Calculated properties

clean ZrN(100) surface after uptake of 19.1 O atoms/nm², removal of one surface atom as ZrO2(g), 0.84 nm² surface cell by rev-vdW-DF2//r²SCAN+rVV10 (remark: not checked against measurements; a rebuilt layer, which a real surface needn't reach; an upper bound; the slab may be too thin) => ΔE_rem (minimum over sites found, any ligands supplied by the surface) 8.62 eV
a-GaZnO (Ga:Zn = 5:1), Ga atom (neighbours O at 1.89, 1.91, 1.93 and 2.09 Å; H at 1.62 Å; nearest metal Ga at 3.08 Å; 1.62 Å from the defect) at interstitial H (charge -1; as H on metal; nearest metals Ga at 1.6 Å, Ga at 2.3 Å, Ga at 2.8 Å, Ga at 2.9 Å and Zn at 3.0 Å) by r2SCAN (remark: not checked against measurements; a learned potential made the glass; usually not the lowest form at this charge; without the cell's charged background, about 0.2 eV higher per unit of positive charge; with the core hole its sign may differ) => initial-state Ga 1s core-level shift (CLS) from the mean Ga binding energy in the defect-free film -0.27 eV, Ga 1s binding energy shift in the initial-state approximation, relative to the same atom without the defect -0.66 eV
bare Pd(111) substrate, ordered monolayer of the amine C10H6F17N (R-NH2 → RNH2*, R = 1H,1H,2H,2H-perfluorodecyl) by optB88-vdW on rev-vdW-DF2 geometries (remark: this kind of calculation missed its lab check; r2SCAN+rVV10's magnetism here may be an artefact) => surface coverage that minimizes the energy per molecule (out of 2.54, 3.05 and 3.81) 2.54 molecules/nm²
a-InGaO (In:Ga = 1:1), Ga atom (with a share of the trapped electrons; neighbours O at 1.84, 1.94, 2.06 and 2.21 Å; nearest metal In at 2.69 Å; 1.7 Å from the defect) at an O vacancy holding one H (charge -1; as H on metal; the missing O was bonded to 3 In and 1 Ga; nearest metals Ga at 1.7 Å, In at 2.0 Å, In at 2.4 Å, In at 2.7 Å and In at 2.9 Å) by HSE06 on r²SCAN geometries (remark: such values missed their lab check; a learned potential made the glass; the structure isn't a minimum in HSE06; it may ionize in a larger cell; metals trap two of the electrons, and in HSE06 such forms are almost never as stable as charge +1) => C_Q(⁷¹Ga) 22.2 MHz, η (EFG) 0.85
a-InZnO (In:Zn = 5:1), O atom (bonded to 3 In and 1 Zn; to 2 In and 1 Zn without the defect; 3.47 Å from the defect) at an O vacancy (charge 0; the missing O was bonded to 3 In; nearest metals In at 1.5 Å, In at 1.9 Å, In at 2.7 Å, In at 2.8 Å and Zn at 2.9 Å) by LAK on r²SCAN geometries (remark: such values missed their lab check; a learned potential made the glass) => C_Q(¹⁷O) 2.55 MHz
SiF4(ads) on bare monoclinic-phase HfO2(001), non-dissociative adsorption, θ = 0.95 nm⁻² by rev-vdW-DF2//r²SCAN+rVV10 (remark: not checked against measurements; the surface is metastable, as it has a lower form; at best metastable, as a reacted form is lower in r2SCAN+rVV10; a bond of the surface opens) => adsorption energy E_ads (negative = exothermic) -2.02 eV
fully passivated Ge(100)-2×1 with one SH on each dimer atom along one side of the row and one H on each along the other, band of the umbrella of CH3 bonded to Si (3 modes per cell) at the reacting site after the step S-H* + SiMe3(NMe2) → S-SiMe3* + HNMe2, cell area 1.3 nm² by rev-vdW-DF2 (remark: not checked against measurements; the product may have lower forms) => IR intensity per cell with the field normal to the surface 13 km/mol
(101)-oriented alpha-cristobalite SiO2 with 4.9 Q3 Si-OH surface sites per nm², band of the antisymmetric Mo-C stretch of C bonded to Mo and O (mixed with the skeletal bend at C bonded to Mo and O; skeletal bend at Mo bonded to five C and O; 3 modes per cell) at the reacting site after the step Mo(CO)6 → Mo(CO)5* + CO, cell area 1.6 nm² by PBEsol (remark: the product may have lower forms) => mean length of the bonds involved in the stretch 2.038 angstrom
zinc-blende GaAs (space group F-43m), As on Ga's site next to Sn on Ga's site, charge 0, spin 1/2, about Cs symmetry, nucleus: As with 3 As at 2.51 Å, part of the defect and with the most spin by DD-PBE0 on HSE06 geometries (remark: the isotropic part lacks core polarization) => ⁷⁵As isotropic hyperfine coupling constant a_iso 918 MHz, b(⁷⁵As) (anisotropic hf term, A∥ = a + 2b) 120 MHz
bare hexagonal La2O3(0001), ordered monolayer of the phosphonic acid C18H39O3P (R-PO(OH)2 → RPO3H* + H*, R = octadecyl, H* on a surface anion), 4.99 molecules per nm², 2 per cell by BEEF-vdW on rev-vdW-DF2 geometries (remark: this kind of calculation missed its lab check; such changes were mostly too negative; protons moved, so the layer isn't quite the equation's product; includes a rearrangement of the surface) => ΔWF upon coating (vacuum-level offset, band bending not included) 0.31 eV
amorphous In-Zn oxide (In:Zn = 1:5), O atom (bonded to 4 Zn; 2.97 Å from the defect) at an O vacancy (charge +2; the missing O was bonded to 4 Zn; nearest metals Zn at 1.9 Å, Zn at 2.2 Å, Zn at 2.5 Å, Zn at 2.5 Å and Zn at 3.3 Å) by LAK on r²SCAN geometries (remark: such values missed their lab check; a learned potential made the glass) => C_Q(¹⁷O) -2.24 MHz
Si2N2O (amorphous, surface groups per nm²: 1.7 NH2, 3.4 OH, 3.4 NH), etch step (*N)(*O)2Si(NH2) + HF(g) + H2O(g) → (*N)(*O)SiF(NH2) + *OH + H2O(g) (HF breaking the Si-O back bond, with H2O as the proton's relay), reacting Si: initial d(Si-O) = 1.63, 1.64 Å, d(Si-N) = 1.71, 1.72 Å, 1.63 Å bond broken, 1.18 nm² supercell by RPBE//r²SCAN+rVV10 (remark: not checked against measurements; its edge-sharing tetrahedra may be unusually reactive; one patch of a glass that a learned potential made; one site of one small amorphous model; the surface is metastable, as it has a lower form) => energy of the separated products relative to the separated reactants 0.15 eV, E(adsorbed products) − E(separated reactants) -0.22 eV
monoclinic indium gallium zinc oxide (InGaZnO4) (space group No. 10), (Li_Zn + Zn_Ga) complex, Ga and Zn ordered in rows, charge +1, spin 3/2, about C1 symmetry, nucleus: Ga with 5 O at 1.87 to 2.14 Å, 1.91 Å from the atom with the most spin by HSE06 => spin-up minus spin-down electron count in the atom's Voronoi cell -0.011 electrons, PAW-sphere s spin population of the atom -0.005 electrons, p contribution to the site's PAW-sphere spin magnetisation -0.010 electrons
a-InZnO (In:Zn = 2:1), O atom (bonded to 3 In and 1 Zn; 3.61 Å from the defect) at an O vacancy holding two H (charge 0; as two H on metals; the missing O was bonded to 1 In and 2 Zn; nearest metals Zn at 2.0 Å, In at 2.1 Å, Zn at 2.3 Å, In at 3.4 Å and In at 3.4 Å) by HSE06 on r²SCAN geometries (remark: such values missed their lab check; a learned potential made the glass; the sign means little, as η is near 1) => C_Q(¹⁷O) 0.52 MHz
a-InZnO (In:Zn = 1:3), Zn atom (neighbours O at 1.92, 1.97 and 2.27 Å; H at 1.59 Å; nearest metal Zn at 2.56 Å; 1.59 Å from the defect) at interstitial H (charge -1; as H on metal; nearest metals Zn at 1.6 Å, Zn at 1.7 Å, In at 3.0 Å, Zn at 3.0 Å and In at 3.1 Å) by r2SCAN (remark: such values missed their lab check; a learned potential made the glass; the structure isn't a minimum in HSE06; usually not the lowest form at this charge) => C_Q (e²qQ/h) of ⁶⁷Zn 44.1 MHz, η (EFG) 0.71
amorphous InGaZnO_x (In/Ga/Zn molar ratio 2/3/1), Ga atom (neighbours O at 1.89, 1.92, 1.96 and 2.01 Å; H at 1.67 Å; nearest metal In at 3.13 Å; 1.67 Å from the defect) at interstitial H (charge -1; as H on metal; nearest metals Ga at 1.7 Å, In at 1.9 Å, Ga at 2.8 Å, Ga at 3.0 Å and Ga at 3.0 Å) by HSE06 on r²SCAN geometries (remark: such values missed their lab check; a learned potential made the glass; usually not the lowest form at this charge) => C_Q(⁷¹Ga) -21.8 MHz, η (EFG) 0.37